Computed values

AuAl2 (space group Fm-3m), fluorite-type structure, in shear on (111) along [11-2], other stresses relaxed by PBEsol (remark: the same calculation in r2SCAN missed its lab check; in r2SCAN an instability sets in before the peak) -> theoretical shear strength at the first true-stress peak 9.44 GPa
SiC (space group No. 216), under (110)[001] shear, all other stress components relaxed by PBEsol (remark: the same calculation in r2SCAN missed its lab check) -> theoretical shear strength at the first true-stress peak 56.6 GPa
ZrN (space group No. 225), under (110)[001] shear, all other stress components relaxed by RPBE (remark: the same calculation in r2SCAN missed its lab check; in r2SCAN an instability sets in before the peak) -> theoretical shear strength at the first true-stress peak 47.4 GPa
CuI (space group No. 216), under (111)[1-10] shear, all other stress components relaxed by HSE06 on r2SCAN geometries (remark: the same calculation in r2SCAN missed its lab check; another distortion may set in much earlier) -> theoretical shear strength estimated at the r2SCAN peak-stress strain 2.54 GPa
CeO2 (space group Fm-3m), fluorite-type structure, in shear on (001) along [100], other stresses relaxed by PBEsol (remark: the same calculation in r2SCAN missed its lab check; in r2SCAN an instability sets in before the peak) -> theoretical shear strength at the first true-stress peak 17.3 GPa
Co (space group No. 194), under (11-22)[-1-123] shear, all other stress components relaxed by RPBE (remark: the same calculation in PBEsol missed its lab check; the functionals may not fail in the same way) -> theoretical shear strength at the first true-stress peak 9.62 GPa
Cu3Sn (space group No. 59), D0a with b < c < a, relaxed shear, slip plane (010), shear direction [001] by r2SCAN (remark: this method missed its lab check) -> theoretical shear strength at the first true-stress peak 4.80 GPa, τ_ideal/G 0.083
GaAs (space group No. 216), ordered alloy with bismuth at a site fraction x = 1/8 on the arsenic sublattice, F-43m Ga8As7Bi cell, zero net charge, (111)[11-2] shear deformation with all other strains free to relax by RPBE (remark: not checked against measurements; earlier instabilities weren't tested) -> theoretical shear strength at the first true-stress peak 4.26 GPa, engineering shear strain γ_m corresponding to the stress maximum 28 %, change in ideal shear strength relative to the pure host -19.6 %
LiF (space group Fm-3m), in shear on (111) along [11-2], other stresses relaxed by RPBE (remark: the same calculation in r2SCAN missed its lab check; in r2SCAN an instability sets in before the peak) -> theoretical shear strength at the first true-stress peak 6.62 GPa
VAl3 (space group I4/mmm), D022 structure, in shear on (010) along [100], other stresses relaxed by RPBE (remark: the same calculation in r2SCAN missed its lab check) -> theoretical shear strength at the first true-stress peak 20.9 GPa
CdSe (space group No. 216), under (111)[1-10] shear, all other stress components relaxed by RPBE (remark: the same calculation in r2SCAN missed its lab check) -> theoretical shear strength at the first true-stress peak 2.51 GPa
SrF2 (space group No. 225), C1 fluorite lattice, fully relaxed shear along [100] on the (001) plane by PBEsol (remark: the same calculation in r2SCAN missed its lab check; in r2SCAN an instability sets in before the peak) -> theoretical shear strength at the first true-stress peak 9.52 GPa
CaO (space group No. 225), under (110)[1-10] shear, all other stress components relaxed by HSE06 on r2SCAN geometries (remark: the same calculation in r2SCAN missed its lab check; in r2SCAN an instability sets in before the peak) -> theoretical shear strength estimated at the r2SCAN peak-stress strain 11.4 GPa
WSe2 (space group P63/mmc), 2H polytype, in shear on (0001) along [2-1-10], other stresses relaxed by optB88-vdW (remark: the same calculation in r2SCAN+rVV10 missed its lab check) -> theoretical shear strength at the first true-stress peak 0.52 GPa
Be (space group P63/mmc), in shear on (0001) along [2-1-10], other stresses relaxed by RPBE (remark: the same calculation in r2SCAN missed its lab check) -> theoretical shear strength at the first true-stress peak 18.7 GPa
BeO (space group No. 186), B4 structure, fully relaxed (pure) shear in the (0001)[1-100] system by HSE06 on r2SCAN geometries (remark: the same calculation in r2SCAN missed its lab check) -> theoretical shear strength estimated at the r2SCAN peak-stress strain 27.6 GPa